With MACE-MPA-0 (machine-learned potential), we obtain for IrCu5 (R-3m) a lowest optical phonon at the zone centre (negative if imaginary) of -85.98 cm⁻¹.

With PET-MAD-S 1.6 (machine-learned potential), we obtain for Pb4P (I4/mmm, #139) (remark: without LO-TO splitting) a highest zone-center phonon of 125 cm⁻¹.

Calculations on CeNiSi2 (Cmcm, #63) (-3% biaxial strain in the (001) plane) with PBE yield a density of states within about 0.2 eV of the Fermi level of 1.036 states/eV per atom, an energy relative to the unstrained cell of 25.11 meV/atom and a mean in-plane stress, positive in tension of -8.368 GPa.

Calculations on InAlO3 (R3m, #160) with PBEsol yield a calculated band gap of 0.79 eV.

Calculations on InGaAl2O6 (Cm, #8) with PBE yield a shortest distance from O to its first shell of neighbours of 1.773 Å and a longest distance from O to its first shell of neighbours of 2.222 Å.

With PBE, we obtain for SnGe5 (C2/m, #12) (-0.5% biaxial strain in the (001) plane) a longest distance from Sn to its first shell of neighbours of 2.678 Å and a strain normal to the (001) plane of 0.378 %.

Calculations on hexagonal InN (-0.75% biaxial strain in the (11-20) plane) with GFN1-xTB (tight binding) yield an energy relative to the unstrained cell of 0.785 meV/atom and a mean in-plane stress, positive in tension of -0.980 GPa.

With PBE, we obtain for PdNi6AuIn4 (Pmm2, #25) (-0.8% biaxial strain in the (001) plane) a lattice constant a of 4.384 Å, a lattice constant b of 5.151 Å, a lattice constant c of 8.947 Å, a density of 9.163 g/cm³, a mean distance to the nearest neighbour of 2.567 Å and a shortest distance from Pd to its first shell of neighbours of 2.550 Å.

Calculations on TaTe4 (P4/mcc, #124) with PBE (remark: without LO-TO splitting) yield a highest zone-center phonon of 176 cm⁻¹.

Calculations on BaCaZr2O6 (Pm, #6) with LDA yield a density of 5.364 g/cm³, a mean distance to the nearest neighbour of 2.143 Å, a lattice constant a of 4.186 Å, a lattice constant b of 5.806 Å, a lattice constant c of 5.806 Å and a β of the conventional cell of 90.06 °.

Calculations on TaVN2 (P-6, #174) (+1% biaxial strain in the (0001) plane) with PBE yield a volume of 10.8 Å³ per atom.

With PBE, we obtain for cubic perovskite CsCaF3 (Pm-3m) a volume of 19.5 Å³ per atom.

Calculations on Cu2InAlSe4 (I-4, #82) with GLLB-SC yield a calculated band gap of 1.37 eV.

With PET-OMat-S (machine-learned potential), we obtain for SnGe3Se4 (Cmmm, #65) a formation energy of -0.25 eV per atom.

Calculations on full-Heusler Co2FeAl (+0.5% uniaxial strain along [001]) with WC yield a magnetic moment of 1.24 μB per atom. Measurements on unstrained Co2FeAl (Heusler, Fm-3m) find a saturation moment per atom of 1.3 μB.

Calculations on CuZr (Cm) (+1.2% biaxial strain in the (100) plane) with MACE-MPA-0 (machine-learned potential) yield an energy relative to the unstrained cell of 1.221 meV/atom and a mean in-plane stress, positive in tension of 0.948 GPa.